Computed values

Pd2Rb3CsH4 (space group Amm2) by MACE-MPA-0 (machine-learned potential) → E_form -0.2 eV/atom
InAsO4 (space group I41/amd) by HSE06 → unit-cell parameter a 6.849 Å, lattice constant c 6.206 Å, density 5.788 g/cm3, average nearest-neighbour interatomic distance 1.777 Å, minimum distance between any two atoms 1.691 Å
PtSnTiS6 (space group Cm), neutral native platinum interstitial (Pt_i), supercell size: 27 atoms, reference: pure elements by MACE-MPA-0 (machine-learned potential) (remark: doubtful: it includes the strain energy of another functional's geometry) → ΔEf 0.3 eV
AlAu2Ca2 (space group C2/c), (100) facet, 4.9 Å thick film by HSE06 (remark: doubtful: it includes the strain energy of another functional's geometry) → surface formation energy 0.7 J m-2